First-principles data

Cd on Ir's site in Ir [Fm-3m] was studied in PBEsol + defect scattering theory, where its residual resistivity in the dilute limit equals 3.94 μΩ cm per at.%.
Within r2SCAN+rVV10, In-substituted wurtzite Al$_{0.75}$Sc$_{0.25}$N (12.5% cation-site substitution) (zero pressure, one Al$_{30}$Sc$_{12}$In$_{6}$N$_{48}$ SQS) is found to have an effective coordination number of Al of 4.0, a mean bond length of Al of 1.907 Å, an effective coordination number of In of 4.0, a mean bond length of In of 2.128 Å, an effective coordination number of Sc of 4.0 and a mean bond length of Sc of 2.082 Å.
Within DFT-PBEsol, the band of the Al-N stretch of N bonded to Al and two C (mixed with the motion of the slab's own bonds; one mode per cell) at the reacting site after the step SiMe3(NMe2) → SiMe3* + NMe2* on bare AlN(10-10) (in-plane cell area of 0.9 nm²) (remark: not checked against measurements; the product may have lower forms) is found to have an infrared intensity (per cell, field normal to the surface) of 0.8 km/mol.
Cd:HfO$_{2}$ in the antipolar Pbca phase, 6.25 cation% Cd, with compensating V_O on 3.12% of O sites (zero pressure, one Hf$_{30}$Cd$_{2}$O$_{62}$ SQS) was studied in HSE06 on r2SCAN+rVV10 geometries (remark: not checked against measurements), where its calculated band gap (counting any defect levels) equals 4.74 eV.
The reaction RuO4 → RuO3* + O* at a full inhibitor layer of benzenethiol (bound by PhSH → C6H5* + S* + ½ H2; 1.9 per nm²) on clean Ru(0001) surface (A = 1.57 nm² per cell) was studied in r2SCAN+rVV10, where its reacting Ru-O distance at the transition state (shorter of two) equals 2.02 Å, its reacting Ru-O distance at the transition state (longer of two) equals 2.44 Å and its reacting Ru-Ru distance at the transition state equals 2.70 Å.
The band of the symmetric C-H stretch of CH3 bonded to C (3 modes per cell) at the reacting site after the step N-H* + Hf(NEtMe)4 → N-Hf(NEtMe)3* + HNEtMe on α-cristobalite SiO$_{2}$(101) at a coverage of 4.9 NH$_{2}$ nm⁻² (in-plane cell area of 1.6 nm²) was studied in rev-vdW-DF2 (remark: such values missed their lab check in r2SCAN+rVV10; one of several forms of this termination; the product may have lower forms), where its harmonic wavenumber (intensity-weighted mean) equals 2927 cm-1.
An interstitial H atom ($\mathrm{H_{i}}$) in cubic BAs (charge -1, atom: As with 3 B at 2.06 Å, 4.0 Å from the defect) was studied in PBEsol ΔSCF on r2SCAN geometries (remark: such values missed their lab check), where its core-level As 3d binding-energy shift (relative to the perfect crystal) equals -1.53 eV.
polar orthorhombic (Pca21) HfO2 with Al on 6.25% of the cation sites and compensating vacancies on 1.56% of the O sites (stress-free, one quasi-random Hf30Al2O63 cell, single domain, axis 1 the long one and 3 along the polarization as counted from fluorite) was studied in r2SCAN+rVV10 (remark: not checked against measurements), where its elastic constant C44 equals 75 GPa, its elastic constant C55 equals 62 GPa and its elastic constant C66 equals 108 GPa.